| Crystal | Case | Theory | Remark | Result |
|---|---|---|---|---|
| one zirconium atom on an unsupported 1T-HfSe2 monolayer with two selenium vacancies, one on each side, at the closest possible distance | at the highest point of the minimum-energy path through the sheet | r2SCAN+rVV10 | - | atom–sheet distance, measured from the sheet's mid-plane 1.18 Å; Bader charge of Zr 0.83 e; d_min(Zr–Se) 2.82 Å; d_min(Zr–Hf) 2.82 Å; deformation energy of the sheet 1.00 eV |
| B/1H-WSe2 (one B atom, pristine free-standing monolayer) | at the landing position | r2SCAN+rVV10 | bonds of the sheet break open | distance along the surface normal from the sheet mid-plane 1.88 Å; Bader charge on B 0.53 e; site-projected magnetic moment of B inside its PAW sphere 0.01 μB; nearest-neighbor distance from guest B to sheet Se 1.96 Å; nearest-neighbor distance from guest B to sheet W 2.12 Å; maximum displacement of the membrane atoms 0.40 Å |